With DFT (PBEsol), we obtain for SeSn2Te [R-3m, #166] (under 1.5 GPa) a min. optical phonon freq. at Γ (imag. as negative) of 51.75 cm^-1.
With DFT (PBE), we obtain for HfIrSi2 [Pmma, #51] an atomic volume of 16.0 Å3/atom.
With DFT (PBEsol), we obtain for L12 Fe3Pt [Pm-3m] (+1.2% biaxial strain in the (001) plane) a crystal density of 11.95 g/cm^3, a nearest-neighbor distance averaged over all atoms of 2.599 Å, a minimum first-shell distance around Fe of 2.599 Å, a longest Fe–X distance (X = first-shell neighbor) of 2.639 Å and an out-of-plane strain ε⊥ for the (001) orientation of -1.877 %.
Calculations on AgF6Sn [P-1, #2] (+1.5% (001) biaxial strain) with SevenNet-l3i5 (machine-learned potential) (remark: doubtful: it relaxed to a cell whose proportions differ from the given one's by over 8%) yield a ΔE vs. the undeformed cell of 0.276 meV atom⁻¹ and a mean in-plane stress σ∥ (positive = tensile) of 0.172 GPa.
With DFT (PBE), we obtain for Al2Ga3Sb5 [I-4m2, #119] a calculated lowest direct band-gap energy E_dir of 0.228 eV. As measured, Al0.4Ga0.6Sb (alloy, F-43m) has a band gap of 1.16 eV (300 K, cast ingot, p-type 8.6e17 to 2.8e18 cm-3, optical).
Calculations on Ga3Al2AsSb4 [Cm] (-3% biaxial strain in the (001) plane) with MACE-MPA-0+D3(BJ) (machine-learned potential) yield an atomic volume of 26.7 Å3/atom.
With PW91, we obtain for GeO4Si [P2_1, #4] (+1.5% (001) biaxial strain) (remark: doubtful) a direction-averaged hole mass mh (harmonic mean) of 3.008 m0.
With DFT (r2SCAN), we obtain for CdTe2Zn [Cm, #8] (-3% (001) biaxial strain) an atomic volume of 30.8 Å3/atom.